[DFT (PBEsol)] Ba2SrCl6 in P-62m: CBM effective mass = 0.58 m_0
[r²SCAN+D3(BJ)-ATM] Ba2AlNbO6 in Fm-3m (remark: doubtful): CBM effective mass = 1.07 m_0
[DFT (PBEsol)] Cs2HgPbSe4 in I-4: CBM effective mass = 0.27 m_0
[vdW-DF2] Sr2AuO2I in R-3m: CBM effective mass = 0.73 m_0
[r2SCAN meta-GGA] MgSnCl6 in R-3: CBM effective mass = 0.78 m_0
[DFT (PBEsol)] AgLaTe2 in R-3m: CBM effective mass = 0.60 m_0
[N12] Li3H3As2 in Pm: CBM effective mass = 0.65 m_0
[PBEsol+D3(BJ)] Li2AgBiBr6 in R3 (remark: doubtful): CBM effective mass = 0.63 m_0
[AM05] Ti2PtNiGe2 in R3m: CBM effective mass = 2.37 m_0
[DFT (PBEsol)] Cs2RbKCl4 in P2/m: CBM effective mass = 0.41 m_0
[DFT (PBEsol)] cubic caesium cadmium chloride in Pm-3m: CBM effective mass = 0.24 m_0
[rSCAN] VMnAl2 in F-43m (remark: doubtful): CBM effective mass = 0.52 m_0
[DFT (PBEsol)] La2AgAuO6 in Pm (remark: doubtful): CBM effective mass = 3.01 m_0
[rev-vdW-DF2] CuCd2AlS4 in I-4: CBM effective mass = 0.13 m_0
[EV93] LiTaSe3 in R3c: CBM effective mass = 0.47 m_0
[r²SCAN+rVV10] Sr3Ca3PbS8 in R-3m: CBM effective mass = 0.28 m_0
[LAK] GaB2P3 in P3m1: CBM effective mass = 0.35 m_0
[DFT (PBEsol)] MgGeS2 in R-3m (remark: doubtful): CBM effective mass = 0.29 m_0
[SCAN+rVV10] B5PAsSb3 in R3m: CBM effective mass = 0.31 m_0
[HISS] Al5P2AsN2 in I-4m2: CBM effective mass = 0.34 m_0
[MS0] CsAgI2 in P4/nmm: CBM effective mass = 0.42 m_0
[TASK] Zn4SbPN6 in Cm: CBM effective mass = 0.26 m_0
[HISS+SOC] Cs3OI in Pm-3m: CBM effective mass = 0.34 m_0
[HISS+SOC] Ga3AlAsSb2P in Pm: CBM effective mass = 0.18 m_0
[r2SCAN meta-GGA] In5AlSb6 in R3: CBM effective mass = 0.03 m_0
[r2SCAN meta-GGA] ordered Sn0.2Si0.8C in I-4 (remark: doubtful): CBM effective mass = 0.31 m_0
[mBEEF] CuAgAl2Br8 in C2: CBM effective mass = 0.44 m_0
[r2SCAN meta-GGA] BaPb2SrO4 in P4/mmm: CBM effective mass = 0.16 m_0
[r²SCAN+D3(BJ)] Cu2TeI6 in R-3 (remark: doubtful): CBM effective mass = 0.49 m_0
[r2SCAN meta-GGA] Pb2Zn3S2Te3 in R3m: CBM effective mass = 0.57 m_0
[HISS] ordered Hg0.4Mg0.6S0.4Te0.6 in Imm2: CBM effective mass = 0.16 m_0
[DFT (PBEsol)] AgRhS2 in R-3m: CBM effective mass = 0.27 m_0